First-principles data

compound	space group	case	functional	remark	E_f [eV]
BaAu2AlSn	P4/nmm	neutral Sn vacancy, 30-atom cell, from the pure elements	r2SCAN+D3(BJ)-ATM	-	0.82
ZrTaV4	F-43m	neutral V-on-Ta antisite, 24-atom cell, from the pure elements	PBEsol	-	0.78
ScZrTi2P2	I4mm, no. 107	neutral Ti self-interstitial, supercell size: 30 atoms, reference: pure elements	r2SCAN	-	5.59
PdF3	R-3c	neutral Pd vacancy, 32-atom cell, Pd-rich	PET-OMAD-S (machine-learned potential)	-	3.30
Fe6B2Si	Immm, no. 71	neutral Fe vacancy (3-fold site), supercell size: 36 atoms, reference: pure elements	SevenNet-0 (machine-learned potential)	-	1.79
MgInBi	Pnma	neutral Bi-on-In antisite, 24-atom cell, from the pure elements	PBEsol	-	0.42
Ca3Y	P4/nmm	neutral Ca vacancy (site 2 of 3), 32-atom cell, Ca-rich	r2SCAN	-	1.48
PdSnSe4	C2/m, no. 12	neutral Sn vacancy, supercell size: 36 atoms, reference: pure elements	PET-MAD-S 1.6+D3(BJ) (machine-learned potential)	-	3.01
Ti4CrCN4	C2/m, no. 12	neutral Ti vacancy (next to 1 C and 5 N), supercell size: 30 atoms, reference: pure elements	r2SCAN+rVV10	not the ground state; doubtful: it includes the strain energy of another functional's geometry	4.07
IrPdSi	F-43m, no. 216	neutral Ir-on-Si antisite defect, supercell size: 48 atoms, reference: pure elements	HSE06	doubtful: it includes the strain energy of another functional's geometry	4.94
Ca5VO6	C2/m	neutral Ca vacancy (site 1 of 3), 36-atom cell, from the pure elements	PBEsol	not the ground state	2.28
VW4CN4	P3m1, no. 156	neutral W vacancy (site 4 of 4), supercell size: 40 atoms, reference: pure elements	LAK	doubtful: it includes the strain energy of another functional's geometry	-2.00
Mg4La5Al	P4/mmm, no. 123	neutral Mg-on-Al antisite defect, supercell size: 40 atoms, reference: pure elements	HSE06	doubtful: it includes the strain energy of another functional's geometry	0.47
Y3ZrRh4	P4/mmm	neutral Zr vacancy, 32-atom cell, from the pure elements	PET-OMat-S (machine-learned potential)	-	3.07
Ni7Si	Fm-3m, no. 225	neutral Si vacancy, 32-atom supercell, Ni-rich conditions	r2SCAN	-	1.75
Nb3Ru5B2	P4/mbm, no. 127	neutral B vacancy, supercell size: 40 atoms, reference: pure elements	MACE-MPA-0 (machine-learned potential)	-	1.79
Mg6Ga5N	R-3c, no. 167	neutral Ga-on-Mg antisite defect, supercell size: 24 atoms, reference: pure elements	PET-MAD-S 1.6 (machine-learned potential)	-	1.06
Ga8P5Sb3	R3	neutral Sb-on-Ga antisite (next to 4 P), 32-atom cell, from the pure elements	PET-OMat-S (machine-learned potential)	-	0.74
La2Pd2Au3	C2/m, no. 12	neutral Pd vacancy, supercell size: 28 atoms, reference: pure elements	vdW-DF2	doubtful: it includes the strain energy of another functional's geometry	0.34
Ba4SrSn3O12	Im-3m	neutral Sn interstitial, 40-atom cell, from the pure elements	PBEsol	doubtful	-2.18
Ti2In	P63/mmc, no. 194	neutral C at an interstitial site, supercell size: 36 atoms, reference: pure elements	HSE06	doubtful: it includes the strain energy of another functional's geometry	-0.75
cubic Laves phase PuPt2	-	neutral Pt-on-Pu antisite defect, 24-atom supercell, Pt-rich conditions	MACE-MPA-0 (machine-learned potential)	-	-0.89
HfZrGe2As2	P4mm, no. 99	neutral As vacancy (9-fold site), supercell size: 24 atoms, reference: pure elements	r2SCAN+rVV10	-	2.52
SrZn4Si3	P4/mmm, no. 123	neutral Zn self-interstitial, supercell size: 32 atoms, reference: pure elements	r2SCAN	-	1.62